First-principles data

Formula; Space group; System; Method; Remark; Binding energy to the dislocation in charge state +1 (positive = attractive) [eV]
SiC; F-43m; N on C's site at the Si core of the 90° Shockley partial, Burgers vector 1/6⟨112⟩, line along ⟨110⟩, glide plane (111), core structure: glide set, with the double-period reconstruction, one defect per 12.3 Å of line; HSE06 on r²SCAN geometries; the same calculation in r2SCAN missed its lab check in Si; 0.37